Simulation summary

Task: estimate the HSE06+D3(BJ) result for C5H5BO4 [P21/c].
Answer: computed smallest direct gap 3.708 eV and hole mass (harmonic mean over directions) 2.562 m_e

Task: estimate the sX-LDA result for Pb3HgSe2Te2 [#38].
Answer: computed smallest direct gap 0.529 eV and median energy of the optical transitions 2.663 eV

Q: What does LDA give for C13H16Ru [#19]?
A: The computed smallest direct gap is 3.089 eV.

Q: What does HSE06+D3 give for ZrSn2S4Se2 [#12] (+3% biaxial strain in the (001) plane)?
A: The computed smallest direct gap is 1.069 eV, the energy relative to the unstrained cell is 18.31 meV/atom and the mean in-plane stress, positive in tension is 3.820 GPa.

Task: estimate the HSEsol result for Pb3Zn3Se5Te [#156].
Answer: computed smallest direct gap 1.332 eV

Task: estimate the optB88-vdW result for hexagonal GST-147 (+2.25% shear strain between [11-20] and [1-100]).
Answer: computed smallest direct gap 0.223 eV

Q: What does HSE06 give for P2-NaCoO2 [P63/mmc]?
A: The computed smallest direct gap is 4.153 eV.

Q: What does LAK give for Ba3ZrTi2O9 [Amm2] (-1% biaxial strain in the (001) plane)?
A: The computed smallest direct gap is 2.811 eV.

Q: What does DD-r2SCANH give for CaAgTeF [P4/nmm] (-1% uniaxial strain along [001])?
A: The computed smallest direct gap is 2.587 eV.

Task: estimate the M06 result for Rb2Sb2TeSe3 [#1].
Answer: computed smallest direct gap 2.544 eV

Task: estimate the PBEsol+D3 result for BeCd2Te3 (beryllium cadmium telluride) [#36].
Answer: computed smallest direct gap 1.299 eV

Task: estimate the HSE06 result for SrSiOSe2 [#19].
Answer: computed smallest direct gap 4.353 eV and hole mass (harmonic mean over directions) 0.889 m_e